DFT results

HSE gives Tc replacing Ga in gallium nitride (charge +1, spin 1/2, about Cs symmetry, nucleus: Ga with 4 N at 1.93 to 1.98 Å, 3.15 Å from the atom with the most spin, mean of 4 alike) (remark: the isotropic part lacks core polarization) an isotropic ⁶⁹Ga hyperfine coupling a of 18.8 MHz and an axial ⁶⁹Ga hyperfine coupling b (A∥ = a + 2b) of 1.82 MHz.
HSE predicts that Si on As's site next to a vacancy of As in zinc-blende GaAs (space group F-43m) (charge -1, spin 1/2, about C1 symmetry, nucleus: Ga with 4 As at 2.44 to 2.46 Å, 4.12 Å from the atom with the most spin) (remark: this charge is never the stable one; the isotropic part lacks core polarization) has an isotropic ⁶⁹Ga hyperfine coupling a of 145 MHz and an axial ⁶⁹Ga hyperfine coupling b (A∥ = a + 2b) of 6.03 MHz.
PBEsol on HSE06 geometries predicts that Ga on Si's site next to interstitial Li in α-quartz SiO2 (space group P3221) (charge +1, spin 1/2, about C1 symmetry, nucleus: Ga with 4 O at 1.74 to 1.93 Å and 1 Li at 2.63 Å, part of the defect, 1.93 Å from the atom with the most spin) (remark: HSE06, which gave the structure, may spread the hole too far; the isotropic part lacks core polarization) has an isotropic ⁶⁹Ga hyperfine coupling a of -56.6 MHz and an axial ⁶⁹Ga hyperfine coupling b (A∥ = a + 2b) of -1.02 MHz.
PBEsol on HSE06 geometries gives a N–Ga defect pair (N_O–Ga_Zr) in monoclinic zirconium dioxide (space group P2_1/c) (charge -1, spin 1/2, on the O site with 3 Zr at a mean 2.09 Å, about C1 symmetry, nucleus: Ga with 5 O at 1.93 to 2.16 Å and 1 N at 1.98 Å, part of the defect, 1.98 Å from the atom with the most spin) (remark: this charge is never the stable one; the isotropic part lacks core polarization) an isotropic ⁶⁹Ga hyperfine coupling a of -150 MHz and an axial ⁶⁹Ga hyperfine coupling b (A∥ = a + 2b) of 1.50 MHz.
PBEsol on HSE06 geometries gives Cr on Ga's site in zinc-blende GaP (space group F-43m) (charge -2, spin 5/2, about Td symmetry, nucleus: Ga with 4 P at 2.35 to 2.36 Å, 7.72 Å from the atom with the most spin, mean of 12 alike) (remark: the isotropic part lacks core polarization) an isotropic ⁶⁹Ga hyperfine coupling a of 4.21 MHz and an axial ⁶⁹Ga hyperfine coupling b (A∥ = a + 2b) of 0.15 MHz.
PBEsol on HSE06 geometries predicts that Tc replacing Ga in beta-gallium(III) oxide (space group C2/m) (charge +2, spin 1, on the Ga site with 6 O at a mean 2.00 Å, about C1 symmetry, nucleus: Ga with 6 O at 1.91 to 2.16 Å, 3.14 Å from the atom with the most spin) (remark: the isotropic part lacks core polarization) has an isotropic ⁶⁹Ga hyperfine coupling a of 65.9 MHz and an axial ⁶⁹Ga hyperfine coupling b (A∥ = a + 2b) of 2.14 MHz.
r2SCAN on HSE06 geometries predicts that Ga on Ge's site next to a vacancy of O in rutile GeO2 (space group P42/mnm) (charge 0, spin 1/2, about Cs symmetry, nucleus: Ga with 5 O at 1.86 to 1.95 Å, part of the defect, 2.95 Å from the atom with the most spin) (remark: this charge is never the stable one; the isotropic part lacks core polarization; in a test radical the isotropic part was over 25% off the all-electron value) has an isotropic ⁶⁹Ga hyperfine coupling a of 169 MHz and an axial ⁶⁹Ga hyperfine coupling b (A∥ = a + 2b) of 9.51 MHz.
DD-PBE0 on HSE06 geometries predicts that a H–Ga defect pair (H_i–Ga_Mg) in magnesium oxide (charge +1, spin 1/2, about C4v symmetry, nucleus: Ga with 1 H at 1.70 Å and 5 O at 1.85 to 2.12 Å, part of the defect, 1.7 Å from the atom with the most spin) (remark: this charge is never the stable one; the isotropic part lacks core polarization) has an isotropic ⁶⁹Ga hyperfine coupling a of 4188 MHz and an axial ⁶⁹Ga hyperfine coupling b (A∥ = a + 2b) of 72.5 MHz.